Calculated properties

crystal & system & method & remark & mean Bader charge before the modification, lifted surface Ta bonded to 1 Cl of the added atoms [e] & mean Bader charge after the modification, lifted surface Ta bonded to 1 Cl of the added atoms [e] & mean intact Ta–N back-bond length prior to modification for a raised surface Ta atom that binds 1 added Cl [Å] & avg. Ta–N backbond length, post-modification (intact bonds only, raised surface Ta with 1 added Cl attached) [Å] \\
\hline
initially unpassivated cubic TaN(100) with chlorine adsorbed to an areal density of 20.8 atoms/nm² & 0.77 nm² cell & r²SCAN+rVV10 & a rebuilt layer, which a real surface needn't reach; r2SCAN+rVV10's magnetism here may be an artefact; the slab may be too thin; the starting surface has a lower form & 1.65 & 2.21 & 2.233 & 2.209 \\